polar orthorhombic (Pca21) HfO2 with N on 3.12% of the anion sites and compensating vacancies on 1.56% of the O sites, (001) film at 0% biaxial strain, Hf32O61N2 cell, uniform polarization reversal with oxygen crossing the cation planes, through Pbcm by PBEsol (remark: not checked against measurements) → switching barrier E_b 181.9 meV per formula unit, energy of the switched state relative to the initial state, with the dopant sites unchanged 20.0 meV per formula unit, c-axis spontaneous polarization, half the polarization change on switching 67.2 μC/cm²
polar Pca2₁ HfO₂ containing Sc on 6.25% of cation sites together with compensating O-site vacancies on 1.56% of O sites, (111) film at -2% biaxial strain, one quasi-random Hf30Sc2O63 cell, lowest unconstrained path found for polarization reversal in 32 formula units by HSE06 on r²SCAN+rVV10 geometries (remark: not checked against measurements) → switching barrier E_b 32.8 meV per formula unit
Be and Sn co-doped wurtzite GaN (4.17% and 4.17% of cation sites, respectively), stress-free, one quasi-random Ga44Be2Sn2N48 cell, lowest unconstrained path found for polarization reversal in 48 formula units by LDA (remark: not checked against measurements) → switching barrier E_b 116.1 meV per formula unit
polar Pca2₁ ZrO₂ containing La on 6.25% of cation sites together with compensating O-site vacancies on 1.56% of O sites, (001) film at -3% biaxial strain, one quasi-random Zr30La2O63 cell, uniform polarization reversal with oxygen crossing the cation planes, through Pbcm by LDA (remark: not checked against measurements) → switching barrier E_b 97.7 meV per formula unit, energy of the switched state relative to the initial state, with the dopant sites unchanged 5.7 meV per formula unit, c-axis spontaneous polarization, half the polarization change on switching 64.7 μC/cm²